compound & case & theory & net charge of the adsorbed species by Bader analysis [e] & adsorption-induced work function change [eV] & highest harmonic vibrational frequency of the adsorbate [cm⁻¹] \\
\hline
incoming Cl atom adsorbed on Ir(111) with 3.9 N per nm² already on the surface & supercell area of 1.03 nm² & rev-vdW-DF2 & -0.31 & -0.14 & 218 \\